Computed values

orthorhombic CuZnAs (#63); HISS+SOC; computed band gap: 0.00 eV
SrCd3O4 (Pm-3m), on the lattice of Cd3HgO4; DFT-HSE06; computed band gap: 1.14 eV